Calculated properties

Ag₂NbS₆Ta (Pmc2₁); MACE-MPA-0 (machine-learned potential); bulk modulus 22 GPa
CGeSi₁₄ (P4̄2m); GFN1-xTB (tight binding); shear modulus (Hill average) 49.48 GPa; Young's modulus (Hill average) 126.4 GPa; elastic constant C11 143.0 GPa; elastic constant C12 70.57 GPa; elastic constant C13 70.56 GPa; elastic constant C33 140.0 GPa
NbS₈VW₂ (Pmm2); PBE+D3(BJ); net magnetic moment 0.0 μB/atom
In2AlP2Sb (P3m1); SCAN (remark: doubtful); density of states within about 0.2 eV of the Fermi level 0.020 states/eV per atom
Br₂ClIn₃ (P6̄m2); PBEsol; density 4.591 g/cm³; mean distance to the nearest neighbour 3.189 Å; mean distance from the In site to its 6 nearest neighbours 3.207 Å
BaO₆SrZr₂ (I4̄2m); rigid-ion Morse (force field); elastic constant C44 77.80 GPa; Poisson's ratio (Hill average) 0.244; longitudinal speed of sound in a polycrystal 7.080 km/s; transverse speed of sound in a polycrystal 4.121 km/s; elastic Debye temperature 558.0 K
FRb, 2D sheet; PBEsol; mean distance to the nearest neighbour 2.746 Å; height between the outermost atoms 2.844 Å; lattice constant a 3.886 Å; mean distance from the Rb site to its 5 nearest neighbours 2.749 Å
AgCu2Sn (Pmn21), +1% biaxial strain in the (001) plane; LDA; calculated band gap 0.0 eV
Ge₂PbSi (R3m), -3% [11̄00] uniaxial strain; PBEsol; mean transverse strain 0.846 %
CoTe₂Zn (P3̄m1), +0.75% [112̄0] uniaxial strain; PBEsol; volume 20 Å³/atom
O₆Pb₂SnTi (I4mm), (001) biaxial strain, ε∥ = +1.6%, ε⊥ = 0; r2SCAN; calculated band gap 2.8 eV
HfNbSi₄Ti₂ (Pmmm); r2SCAN; longest distance from Nb to its first shell of neighbours 3.003 Å